Calculated properties

Within PBEsol+SOC, the monoclinic Cl6HoNa3 (010) surface in P2_1/c (7.2 Å film) is found to have a largest on-site spin moment of 3.688 μB and a maximum absolute site-resolved orbital moment m_orb of 3.330 μB.